DFT results

Ge2SbS3 (space group #11) by r2SCAN+rVV10 → maximum phonon frequency 363 1/cm, average phonon wavenumber 175 1/cm, Debye temperature Θ_D based on the mean phonon frequency ⟨ω⟩ 337 K, widest phononic band gap 38 1/cm, zero-point vibrational energy 32.6 meV atom⁻¹, isochoric specific heat capacity (298 K) 0.382 J g⁻¹ K⁻¹
monoclinic CuF2 (space group P21/c) by r2SCAN → maximum phonon frequency 601 1/cm, highest Γ-point LO phonon wavenumber 601 1/cm, average phonon wavenumber 270 1/cm, Debye temperature Θ_D based on the mean phonon frequency ⟨ω⟩ 519 K, widest phononic band gap 0 1/cm, zero-point vibrational energy 50.3 meV atom⁻¹
RhSb3S8 (space group #166) by r2SCAN+rVV10 → maximum phonon frequency 351 1/cm, average phonon wavenumber 198 1/cm, Debye temperature Θ_D based on the mean phonon frequency ⟨ω⟩ 379 K, widest phononic band gap 0 1/cm, zero-point vibrational energy 36.8 meV atom⁻¹, isochoric specific heat capacity (298 K) 0.379 J g⁻¹ K⁻¹
BaZn2 (space group C2/c) by r2SCAN → maximum phonon frequency 137 1/cm, average phonon wavenumber 89 1/cm, Debye temperature Θ_D based on the mean phonon frequency ⟨ω⟩ 171 K, widest phononic band gap 0 1/cm, zero-point vibrational energy 16.6 meV atom⁻¹, isochoric specific heat capacity (298 K) 0.274 J g⁻¹ K⁻¹